We ran LDA on Ga1 In1 Li2 Se4 in I-4 and found that its computed smallest direct gap is 1.713 eV.
We ran HSE06 on AgTlI4 in I-4 (at 3 GPa) and found that its computed smallest direct gap is 1.361 eV.
We ran DD-r²SCANH on Cl1 H1 S1 Zr1 in R3m (uniaxially strained by +1.2% along [1-100]) and found that its computed smallest direct gap is 3.399 eV.
We ran HSE06 on Sr2Ca2Mg2AsP3 in Cm (+0.75% shear strain between [001] and [010]) and found that its computed smallest direct gap is 2.045 eV, its energy relative to the unstrained cell is 0.174 meV/atom and its shear stress is 0.295 GPa.
When Ba1 Be2 N2 in I4/mcm is calculated with MN12-SX, the computed smallest direct gap is 2.165 eV.
When Mg3 Mo1 O6 in R3 is calculated with HSE06, the computed smallest direct gap is 4.020 eV.
When Bi1 Ru1 Ta1 in F-43m is calculated with HSE06, the computed smallest direct gap is 1.554 eV.
When Ca2 F2 Te1 in I4/mmm is calculated with N12-SX, the computed smallest direct gap is 3.169 eV.
We ran M08-HX on Al1 Ga2 P3 in I-4m2 (under 6 GPa pressure) and found that its computed smallest direct gap is 4.503 eV.
When β-TeO3 (under biaxial strain of -2% in the (0001) plane) is calculated with TM, the computed smallest direct gap is 1.624 eV.
We ran HSE06 on Cd1 O6 Zn5 in P31m and found that its computed smallest direct gap is 2.123 eV.
When Bi1 Na1 Te2 in R-3m is calculated with HSE06, the computed smallest direct gap is 1.911 eV.
We ran r2SCAN on Au1 Bi1 Cs1 K1 in Ama2 and found that its computed smallest direct gap is 1.241 eV.
When NaCl-type SrO is calculated with sX-LDA (remark: doubtful: the cell isn't fully relaxed), the computed smallest direct gap is 4.546 eV. In the lab, SrO (Fm-3m) shows a smallest direct gap of 5.79 eV (NaCl structure, 2 K, at X).
When Ga2 O3 in R3m is calculated with DD-RSH-CAM, the computed smallest direct gap is 4.957 eV. Measurements on Ga2 O3 (β, C2/m) find a smallest direct gap of 4.9 eV (ARPES).
We ran PBEsol on C4 Ge3 Ti1 in R3m (lattice fixed to that of TiSi3C4) and found that its computed smallest direct gap is 1.669 eV.